Simulation summary

Formula	System	Method	Remark	O K-edge XAS peak cross-section (1st of 3 peaks) [Mb]	σ$_{abs}$ at O K-edge peak 2 of 3 [Mb]	Photoabsorption cross-section σ at the 3rd of 3 O K-edge peaks [Mb]
a-InGaZnO$_{4}$ obtained at a quenching rate of 270 K ps⁻¹	O atom (neighbours Ga at 1.85 Å (which has 4 O), Ga at 1.89 Å (4 O), In at 2.09 Å (5 O)), pristine, quenched model 6, 1 eV broadening, energies calibrated against the measured ZnO peak	LAK with a full core hole on r2SCAN geometries	not checked against measurements; a learned potential made the glass	1.29	0.51	0.49